First-principles data

r2SCAN meta-GGA run on ZrNb2Sn [Cmcm] finished: G-modulus = 36.0 GPa, elastic modulus = 99.3 GPa, Poisson's ratio = 0.38, theoretical density = 7.99 g cm⁻³, bulk modulus = 138 GPa, universal anisotropy index (5G_V/GR + KV/KR − 6) = 7.4
r2SCAN meta-GGA run on TiCr2Pt9 [P4/mmm] finished: G-modulus = 98.6 GPa, elastic modulus = 260 GPa, Poisson's ratio = 0.32, theoretical density = 17.7 g cm⁻³, bulk modulus = 243 GPa, universal anisotropy index (5G_V/GR + KV/KR − 6) = 0.16
r²SCAN+U run on Ce2Si2O7 [P21/c] finished: G-modulus = 35.7 GPa, elastic modulus = 94.2 GPa, Poisson's ratio = 0.32, theoretical density = 4.79 g cm⁻³, bulk modulus = 83.2 GPa, universal anisotropy index (5G_V/GR + KV/KR − 6) = 1.6 [measured: density 4.81 g/cm³ (type G (pseudo-orthorhombic, P21/n), powder, 293 K, pycnometer)]
r²SCAN+rVV10 run on PbCN2 [Pnma] finished: G-modulus = 14.9 GPa, elastic modulus = 39.9 GPa, Poisson's ratio = 0.34, theoretical density = 6.61 g cm⁻³, bulk modulus = 38.3 GPa, universal anisotropy index (5G_V/GR + KV/KR − 6) = 0.66 [measured: density 6.6 g/cm³ (293 K)]
r2SCAN meta-GGA run on triclinic TiTaSbO6 [P-1] finished: G-modulus = 68.3 GPa, elastic modulus = 172 GPa, Poisson's ratio = 0.26, theoretical density = 6.71 g cm⁻³, bulk modulus = 115 GPa, universal anisotropy index (5G_V/GR + KV/KR − 6) = 0.50
r2SCAN meta-GGA run on Zr6MnTe2 [P-62m] finished: G-modulus = 52.7 GPa, elastic modulus = 136 GPa, Poisson's ratio = 0.29, theoretical density = 7.32 g cm⁻³, bulk modulus = 107 GPa, universal anisotropy index (5G_V/GR + KV/KR − 6) = 0.38
r²SCAN+rVV10 run on monoclinic Ca2Sc3Bi4 [P21/c] finished: G-modulus = 31.5 GPa, elastic modulus = 79.4 GPa, Poisson's ratio = 0.26, theoretical density = 7.07 g cm⁻³, bulk modulus = 54.3 GPa, universal anisotropy index (5G_V/GR + KV/KR − 6) = 0.21
r²SCAN+rVV10 run on triclinic C9H14N2O2S2 [P-1] finished: G-modulus = 3.9 GPa, elastic modulus = 10.5 GPa, Poisson's ratio = 0.35, theoretical density = 1.47 g cm⁻³, bulk modulus = 11.3 GPa, universal anisotropy index (5G_V/GR + KV/KR − 6) = 7.4